Simulation summary

With r2SCAN+rVV10, we obtain for the (01-18) surface of ZnAlAsTe in R3m a surface energy per unit area of 0.66 J/m2.
Calculations on a (101) slab of monoclinic Zr$_{24}$P$_{8}$H in P2 with r2SCAN+rVV10 yield a surface energy per unit area of 2.05 J/m2.
With r2SCAN+rVV10, we obtain for a (130) slab of orthorhombic sodium tetrachloroindate in Pbcn a surface energy per unit area of 0.31 J/m2.
With r²SCAN, we obtain for a (11$\bar{1}$) slab of monoclinic Ta$_{18}$MoGe$_{11}$ in C2 a surface energy per unit area of 1.93 J/m2.
With rev-vdW-DF2, we obtain for a (0001) slab of rhombohedral antimony arsenide in R3m a surface energy per unit area of 0.33 J/m2.
Calculations on the (201) surface of La7MnTa8O8N16 in P1 with r²SCAN yield a surface energy per unit area of 1.53 J/m2.
With r²SCAN, we obtain for a (110) slab of monoclinic Ag$_{2}$MgSiS$_{4}$ in Pc a surface energy per unit area of 0.36 J/m2.
Calculations on a (20$\bar{1}$) slab of eta2-CuAl with GGA-PBEsol yield a surface energy per unit area of 1.57 J/m2.